Calculated properties

We ran ab initio molecular dynamics (r2SCAN, at a learned potential's melting point) on Al₅Au₃Mg in Imm2, #44 (temperature: melting, phases: both) (remark: with its light atoms made heavier) and found that its AIMD mean atomic diffusivity in the liquid at the calculated T_m is 1.9 10⁻⁵ cm²/s.